Q: What does rev-vdW-DF2 give for the band of the O-H stretch of OH bonded to Si (one mode per cell) at the reacting site before the step Hf-O-H* + ZrCl4 → Hf-O-ZrCl3* + HCl (earlier: HfCl4 binds at O-H and loses Cl as HCl, then H2O replaces the grafted group's Cl with OH, releasing HCl (three times)) on α-cristobalite SiO₂(101) surface with 4.9 single silanol groups per nm² (1.6 nm² cell) (remark: such values missed their lab check in r2SCAN+rVV10)?
A: The vibrational frequency in the harmonic approximation is 3654 cm^-1.

Q: What does r2SCAN+rVV10 give for a gain peak (mostly the rock of CH3 bonded to C) in the infrared difference spectrum (after less before, reacting groups only, field normal to the surface, 20 cm-1 line width) of the step ZnEt2 → ZnEt* + Et* on pristine Ir(111) slab (1.0 nm² cell) (remark: such values missed their lab check in r2SCAN+rVV10; noisy force constants; the product may have lower forms)?
A: The vibrational frequency in the harmonic approximation is 1135 cm^-1.

Task: estimate the r2SCAN+rVV10 result for a gain peak (mostly the symmetric C-H stretch of CH3 bonded to Pt) in the infrared difference spectrum (after less before, reacting groups only, field normal to the surface, 20 cm-1 line width) of the step Pt(MeCp)Me3 → Pt(MeCp)Me2* + Me* on Ru(0001), with a quarter layer of O in hcp hollows (2×2) (1.0 nm² cell) (remark: such values missed their lab check in r2SCAN+rVV10; the product may have lower forms).
Answer: vibrational frequency in the harmonic approximation 2998 cm^-1

Q: What does RPBE at r2SCAN's lattice give for the hafnium–hydrogen complex (Hf_Al–Hᵢ) in AlN (charge 0, Cs symmetry, local vibrational mode: the highest of 3, mainly a stretch of Hf-H)?
A: The vibrational frequency in the harmonic approximation is 1831 cm^-1.

Q: What does HSE06 at r2SCAN's lattice give for the boron–scandium complex (B_Mg–Sc_Mg) in MgO (charge +2, Cs symmetry, local vibrational mode: the 3rd highest of 4, mostly of atoms other than the defect's B) (remark: its lab check passed, but had no case like this)?
A: The vibrational frequency in the harmonic approximation is 878 cm^-1.

Task: estimate the r2SCAN+rVV10 result for the band of the skeletal bend at Si bonded to two C, N and O (mixed with the skeletal bend at N bonded to two C and Si; In-O stretch of OH bonded to Ga and In; one mode per cell) at the reacting site before the step O-H* + O-SiMe2(NMe2)* → (O)2SiMe2* + HNMe2 (earlier: SiMe2(NMe2)2 binds at O-H and loses NMe2 as HNMe2) on amorphous InGaZnO₄ slab bearing 6.9 OH per square nanometer of surface (1.2 nm² cell) (remark: such values missed their lab check in r2SCAN+rVV10; one small patch, and a learned potential made the glass; less sure, as it couples to atoms that were held).
Answer: vibrational frequency in the harmonic approximation 366 cm^-1 and harmonic wavenumber ν̃ of the deuterated analogue (D instead of H) 326 cm^-1

Q: What does r2SCAN+rVV10 give for the band of the symmetric Mo-N stretch of NH bonded to two Mo and N (mixed with the skeletal bend at NH bonded to two Mo and N; one mode per cell) at the reacting site after the step N2H4 → NHNH2* + H* (N2H4 dissociates at a bond to H) on pristine Mo(110) slab (1.1 nm² cell) (remark: such values missed their lab check in r2SCAN+rVV10; the product may have lower forms)?
A: The vibrational frequency in the harmonic approximation is 505 cm^-1 and the harmonic wavenumber ν̃ of the deuterated analogue (D instead of H) is 467 cm^-1.

Q: What does DFT (PBEsol) give for the band of the bend of SiH bonded to three Si (2 modes per cell) at the reacting site after the step N-H* + Hf(NEtMe)4 → N-Hf(NEtMe)3* + HNEtMe on Si(100)-(2×1), with one NH2 and one H on each dimer, and every NH2 on the same side of the row (1.2 nm² cell) (remark: the product may have lower forms)?
A: The intensity-weighted average harmonic wavenumber is 570 cm^-1.

Task: estimate the HSE06 hybrid DFT result for carbon incorporated on the sulfur sublattice in 2H-S₂W in P6₃/mmc (2H polytype, at the measured lattice, charge -1, C3v symmetry, local vibrational mode: the highest of 2, 2-fold degenerate).
Answer: vibrational frequency in the harmonic approximation 637 cm^-1

Q: What does rev-vdW-DF2 give for the band of the symmetric C-H stretch of CH3 bonded to Si (3 modes per cell) at the reacting site after the step N-H* + SiMe3(NMe2) → N-SiMe3* + HNMe2 on (101̄0) face of GaN whose topmost Ga atoms each carry one NH₂ and whose topmost N atoms each carry one H (1.0 nm² cell) (remark: the product may have lower forms)?
A: The intensity-weighted average harmonic wavenumber is 2926 cm^-1.

Task: estimate the rev-vdW-DF2 result for the band of the bend of OH bonded to two Hf (the higher in wavenumber of 2 such; 2 modes per cell) at the reacting site before the step O-H* + Si2Cl6 → O-Si(SiCl3)Cl2* + HCl (SiCl3 = trichlorosilyl) on hydroxylated monoclinic HfO2(-111), with 2.3 terminal OH and 2.3 bridging OH per nm² (1.3 nm² cell) (remark: such values missed their lab check in r2SCAN+rVV10).
Answer: intensity-weighted average harmonic wavenumber 1075 cm^-1

Task: estimate the r2SCAN+rVV10 result for the band of the Si-N stretch of NH2 bonded to Si (mixed with the motion of the slab's own bonds; 3 modes per cell) at the reacting site after the step N-H* + Hf(MeCp)2Me(OMe) → N-Hf(MeCp)2(OMe)* + CH4 on β-Si3N4(0001) with 6.0 NH2 and 6.0 NH per nm² (1.5 nm² cell) (remark: such values missed their lab check in r2SCAN+rVV10; the product may have lower forms).
Answer: intensity-weighted average harmonic wavenumber 855 cm^-1 and harmonic wavenumber ν̃ of the deuterated analogue (D instead of H) 811 cm^-1